First-principles data

Compound & Space group & Method & p-type Fermi-level pinning energy relative to the valence band maximum [eV] & n-type doping limit below the CBM [eV] \\
\hline
Mg2ZnTe3 & Cc & r2SCAN+rVV10 with HSE06 band edges & 0.06 & 0.46 \\
Mg$_{2}$P$_{2}$Se$_{6}$ & R$\bar{3}$ & r2SCAN+rVV10 with HSE06 band edges & 0.17 & 0.89 \\